Calculated properties

When SrZnB2O5 (C2) (at 300 K) is calculated with DFT (r2SCAN), the median free path (heat carriers) is 25 nm, the median speed (heat carriers) is 3.0 km/s and the median lifetime (heat carriers) is 7.3 ps.

When SrRh2(SeO3)4 (P2/m) (at 600 K) is calculated with DFT (r2SCAN), the median free path (heat carriers) is 11 nm, the median speed (heat carriers) is 2.6 km/s and the median lifetime (heat carriers) is 3.8 ps.

We ran DFT (r2SCAN) on orthorhombic Gd2GeO5 (Pnma, #62) (at 600 K) and found that its median free path (heat carriers) is 34 nm, its median speed (heat carriers) is 2.9 km/s and its median lifetime (heat carriers) is 10 ps.

We ran r²SCAN+U on Ba3MnSb2O9 (C2/c) (at 300 K) and found that its median free path (heat carriers) is 5.8 nm, its median speed (heat carriers) is 2.3 km/s and its median lifetime (heat carriers) is 2.8 ps.

When MgNb2O6 (Pbcn) (at 600 K) is calculated with DFT (r2SCAN), the median free path (heat carriers) is 15 nm, the median speed (heat carriers) is 3.4 km/s and the median lifetime (heat carriers) is 4.2 ps.

We ran r²SCAN+rVV10 on orthorhombic calcium zinc bismuth antimonide Ca2ZnBiSb (Cmc2_1, #36) (at 300 K) and found that its median free path (heat carriers) is 20 nm, its median speed (heat carriers) is 1.8 km/s and its median lifetime (heat carriers) is 9.4 ps.

We ran DFT (r2SCAN) on triclinic gadolinium bismuth oxide Gd3BiO7 (P-1, #2) (at 600 K) and found that its median free path (heat carriers) is 24 nm, its median speed (heat carriers) is 2.7 km/s and its median lifetime (heat carriers) is 6.8 ps.

We ran DFT (r2SCAN) on X1-lanthanum monosilicate (at 300 K) and found that its median free path (heat carriers) is 23 nm, its median speed (heat carriers) is 2.7 km/s and its median lifetime (heat carriers) is 6.9 ps.